First-principles data

1. Ti2VFe3 in P-3m1: PBE (remark: doubtful: it includes the strain energy of another functional's geometry) mixing energy relative to TiFe and VFe in the Pm-3m structure 15.75 meV atom⁻¹